strontium magnesium arsenide SrMg5As4 (space group P-3m1, trigonal), carriers: electrons by a calculation of masses (PBEsol's bands fitted to HSE06's, without spin-orbit coupling) -> minimum vertical separation between the two lowest conduction bands near the CBM (HSE06) 0.17 eV, limited electron density-of-states effective mass (HSE06) 1.64 m₀
BeGeN2 (space group Pmc2_1, orthorhombic), carriers: electrons by a calculation of masses (PBEsol's bands fitted to HSE06's, without spin-orbit coupling) -> minimum vertical separation between the two lowest conduction bands near the CBM (HSE06) 1.26 eV
AlSiTe3 (space group P-31m, trigonal), carriers: electrons by a calculation of masses (PBEsol's bands fitted to HSE06's, with spin-orbit coupling) -> minimum vertical separation between the two lowest conduction bands near the CBM (HSE06) 0.07 eV
RbHg2AsBr2 (space group P-4m2), carriers: electrons by a calculation of masses (PBEsol's bands fitted to HSE06's, with spin-orbit coupling) -> minimum vertical separation between the two lowest conduction bands near the CBM (HSE06) 2.25 eV, smallest vertical energy difference, up to 5 eV, between the electron band and the next band near the conduction band edge in HSE06 2.25 eV
silver indium aluminum telluride Ag2InAlTe4 (space group I-4, tetragonal), carriers: electrons by a calculation of masses (PBEsol's bands fitted to HSE06's, with spin-orbit coupling) -> minimum vertical separation between the two lowest conduction bands near the CBM (HSE06) 1.19 eV
Mg5SrSb2As2 (space group P-3m1, trigonal), carriers: electrons by a calculation of masses (PBEsol's bands fitted to HSE06's, without spin-orbit coupling) -> minimum vertical separation between the two lowest conduction bands near the CBM (HSE06) 0.14 eV, limited electron density-of-states effective mass (HSE06) 1.42 m₀
ordered Zr0.5Ti0.5S3 (space group Pm, monoclinic), carriers: electrons by a calculation of masses (PBEsol's bands fitted to HSE06's, without spin-orbit coupling) -> minimum vertical separation between the two lowest conduction bands near the CBM (HSE06) 0.43 eV, smallest vertical energy difference, up to 5 eV, between the electron band and the next band near the conduction band edge in HSE06 0.43 eV